| Formula | Space group | Case | Method | Remark | Result | measured |
|---|---|---|---|---|---|---|
| Mg4Ga4PN3 | I4mm, No. 107 | - | r2SCAN meta-GGA | - | DOS within ~0.4 eV of E_F 0.137 states/eV per atom; highest Gamma-point phonon wavenumber of the calculated cell 729.5 cm^-1 | - |
| CuAlTe2 | I-42d | - | HISS | - | calculated band gap E_g 2.6 eV | band gap = 2.06 eV |
| Pb2GeSn | P3m1 | - | DFT (PBEsol) | - | volume per atom 35 Å³/atom | - |
| Hf3ZrTi2Au3Cu3 | Cmm2, No. 35 | +1.2% uniaxial strain along [001] | MGGAC | - | DOS within ~0.4 eV of E_F 0.503 states/eV per atom | - |
| AgInSnTe3Se | P1 | - | PBEsol+D3(BJ) | - | hole effective mass (harmonic mean over directions) 0.198 m_e | - |
| Ga3Al3P4Sb2 | Pmm2 | - | PET-MAD-S 1.6 (machine-learned potential) | - | Hill-averaged shear modulus G_H 39.96 GPa; Young's modulus (Voigt–Reuss–Hill average) 100.1 GPa; Hill-averaged Poisson ratio 0.252; H_V (empirical estimate) 6.034 GPa; polycrystalline longitudinal sound velocity 5.519 km s⁻¹; polycrystalline transverse sound velocity 3.177 km s⁻¹ | - |
| TiPtS2Se2 | P-3m1, No. 164 | at 6 GPa | GFN1-xTB (tight binding) | doubtful: it relaxed to a cell whose proportions differ from the given one's by over 8% | volume per atom 16 Å³/atom | - |
| SrMg4Ge3 | P4/mmm | - | PET-OMAD-S (machine-learned potential) | without LO-TO splitting | maximum zone-center phonon frequency (no LO-TO splitting) 281 cm^-1 | - |
| ordered ScAl0.5In0.5 | Fm-3m, No. 225 | on the lattice of Sc2ZnIn | HSE06 hybrid DFT | - | DOS within ~0.2 eV of E_F 0.378 states/eV per atom; mean magnitude of the group velocity on the Fermi surface 4.112 10⁵ m/s | - |
| Sr3GeO4 | Amm2, No. 38 | - | vdW-DF2 | - | volume per atom 18 Å³/atom | - |
| chalcopyrite CdGeP2 | I-42d | -1% biaxial strain in the (001) plane | PBE0 | - | wavenumber of the lowest-lying optical phonon at the Brillouin zone centre (negative if imaginary) 66.94 cm^-1 | - |
| CaF2-type nickel disilicide | - | -0.75% biaxial strain in the (110) plane | HISS | - | wavenumber of the lowest-lying optical phonon at the Brillouin zone centre (negative if imaginary) 323.4 cm^-1 | - |